DFT results

1. reaction Ru(CH2CHCHCH2)(PhEt)* → Ru(PhEt)* + CH2CHCHCH2* on Ru(10-15) precovered with 1.2 PhEt per nm², 1.69 nm² cell, PhEt: ethylbenzene: RPBE//rev-vdW-DF2 (remark: the barrier may be too high, as the path starts above the reactants' lowest state; the saddle has no imaginary mode on a rigid slab) energy of the transition state relative to the gas-phase reactant -1.21 eV